DFT results

- AuGeAs [R3m, rhombohedral]: r²SCAN (remark: without LO-TO splitting) ω_max(Γ) 327 cm-1
- indium aluminum selenide (InAlSe2) [I4/mcm, tetragonal]: PBEsol DOS within ~0.4 eV of EF 0.119 states/eV per atom, arithmetic mean of the Voigt and Reuss shear moduli 23.79 GPa, aggregate Young's modulus Y (VRH) 58.12 GPa, C11 64.35 GPa, C12 23.18 GPa, C13 11.93 GPa
- open-framework silicon (Si24) [Cmcm, orthorhombic], -0.8% uniaxial strain parallel to [010]: BEEF-vdW E_strain 0.802 meV atom⁻¹, axial stress under uniaxial loading (tensile positive) -1.435 GPa
- PdAgSn4 [P4/mmm]: r²SCAN DOS within ~0.2 eV of EF 0.388 states/eV per atom, intraband plasma frequency ωp (isotropic average) 6.594 eV, in-plane Drude plasma frequency 6.301 eV, free-carrier plasma energy in the c direction 7.145 eV, orientation-averaged ρλ product 12.07 10⁻¹⁶ Ω m², ρλ figure of merit for basal-plane transport 12.94 10⁻¹⁶ Ω m²